1. CsRbCaCl4 (100) (#107), film 10.6 angstroms in thickness: PBEsol surface energy γ 0.16 J m⁻²
2. NiCu3 (R-3m), (11-20) surface, 6.2 Å film: SOGGA (remark: doubtful: it includes the strain energy of another functional's geometry) surface energy γ 2.28 J m⁻²
3. KNaCdSnS4 (100) (#82), film 13.9 angstroms in thickness: HSE06 surface energy γ 0.29 J m⁻²
4. CoPS (P21/c), (010) surface, 8.0 Å film: LDA surface energy γ 1.89 J m⁻²
5. Cs2OsCl5Br (I4mm), (100) surface, 10.9 Å film: PBEsol surface energy γ 0.11 J m⁻²
6. Mg2HgZnS4 (11-20) (#156), film 8.0 angstroms in thickness: r2SCAN surface energy γ 0.46 J m⁻²
7. Fe8Co2Si (001) (#12), film 11.9 angstroms in thickness: PBEsol surface energy γ 3.15 J m⁻²
8. Sc4GaGeC2 (11-20) (#187), film 8.2 angstroms in thickness: HISS (remark: doubtful: it includes the strain energy of another functional's geometry) surface energy γ 1.56 J m⁻²